DFT results

* Ag1 Cu3 Se3 (R-3): r²SCAN density of states at the Fermi energy 0.65 per eV per atom